Calculated properties

Crystal & Space group & Theory & Lowest zone-centre optic mode frequency (negative when imaginary) [cm^-1] \\
\hline
Cd₅S₂Se₂Te & Cm & PET-OMAD-S (machine-learned potential) & 30.21 \\
Cu₆La₂P₃ & P6̄2m & PET-OMat-S (machine-learned potential) & 84.85 \\
CuBaAs & I4₁md & PBEsol & 74.62 \\
PdCoFeMn & P4mm & PBEsol & 129.1 \\
VTaHfC₂ & R3m & MACE-MPA-0 (machine-learned potential) & 86.46 \\
TiWO₄ & P2₁ & PBEsol & 144.9 \\
HfPt8 & I4/mmm & PET-MAD-S 1.6 (machine-learned potential) & 80.47 \\
AuPtFe₂ & P4/mmm & PBEsol & 73.77 \\